Compound, Symmetry, Method, Result
Cs2KTlO3, C2/m, r2SCAN+rVV10, 5p orbital population per Cs atom (occupied states) 5.9; occupied Cs 5p band center relative to the valence band maximum -7.78 eV; 3p orbital population per K atom (occupied states) 6.0; occupied K 3p band center relative to the valence band maximum -12.31 eV; 6s orbital population per Tl atom (occupied states) 1.0; occupied Tl 6s band center relative to the valence band maximum -4.54 eV
C12H28N2O4Pd, P-1, r2SCAN+rVV10, 2p orbital population per N atom (occupied states) 3.8; occupied N 2p band center relative to the valence band maximum -5.37 eV; 1s orbital population per H atom (occupied states) 0.7; occupied H 1s band center relative to the valence band maximum -5.06 eV; 4d orbital population per Pd atom (occupied states) 8.7; occupied Pd 4d band center relative to the valence band maximum -1.06 eV
Li4Cr2Sn3V3O16, P1, r2SCAN+U, 3d orbital population per V atom (occupied states) 3.1; occupied V 3d band center relative to the valence band maximum -2.64 eV; 2p orbital population per O atom (occupied states) 5.0; occupied O 2p band center relative to the valence band maximum -3.94 eV
C26H20N4O18Tb2, P-1, r2SCAN+rVV10, 2p orbital population per C atom (occupied states) 2.6; occupied C 2p band center relative to the valence band maximum -5.08 eV; 2p orbital population per O atom (occupied states) 4.7; occupied O 2p band center relative to the valence band maximum -2.83 eV
Ti2W, P-3m1, r²SCAN, 3d orbital population per Ti atom (occupied states) 2.9; occupied Ti 3d band centre relative to EF -1.32 eV; 5d orbital population per W atom (occupied states) 5.2; occupied W 5d band centre relative to EF -1.70 eV
LaTa3O9, P21/m, r²SCAN, 2p orbital population per O atom (occupied states) 4.9; occupied O 2p band center relative to the valence band maximum -2.13 eV
Sr2MgSn6, P-3m1, r²SCAN, 5s orbital population per Sn atom (occupied states) 1.6; occupied Sn 5s band centre relative to EF -7.21 eV; 5p orbital population per Sn atom (occupied states) 3.0; occupied Sn 5p band centre relative to EF -2.82 eV
lithium indium diselenide, R-3m, r²SCAN, 5s orbital population per In atom (occupied states) 1.0; occupied In 5s band center relative to the valence band maximum -5.51 eV; 5p orbital population per In atom (occupied states) 1.6; 4p orbital population per Se atom (occupied states) 4.8; occupied Se 4p band center relative to the valence band maximum -1.89 eV